Simulation summary

compound & system & functional & remark & result \\
\hline
gallium(III) nitride & S–vacancy complex (S(N)–V(Ga)), charge -1, spin 1/2, about C1 symmetry, nucleus: S with 3 Ga at 2.24 to 2.27 Å, part of the defect, 3.08 Å from the atom with the most spin & r2SCAN on HSE06 geometries & - & quadrupole coupling eQVzz/h of ³³S 6.27 MHz; net spin on the atom (in its Voronoi cell) 0.024 electrons \\
aluminum nitride & Ge–S complex (Ge(Al)–S(N)), charge -1, spin 1/2, about Cs symmetry, nucleus: S with 3 Al at 2.18 to 2.20 Å and 1 Ge at 2.52 Å, part of the defect, 2.52 Å from the atom with the most spin & PBEsol on HSE06 geometries & the sign means little, as η is near 1 & quadrupole coupling eQVzz/h of ³³S 0.44 MHz \\